First-principles data

InP0.5Sb0.5/AlSb on InP0.5Sb0.5(001) / HSE06 + spin-orbit coupling / computed second layer's gap 1.470 eV